Simulation summary

orthorhombic Ti9Se2(010) on top of tetragonal Ba4Sb2O(001)
functional: r2SCAN+rVV10
shortest distance across: 2.90 Å
interface dipole: 1.39 eV

antifluorite K2S(111) on top of rhombohedral CaSnF6(01-12)
functional: r2SCAN+rVV10
work of separation: 0.13 J/m²
shortest distance across: 2.58 Å
interface dipole: -0.67 eV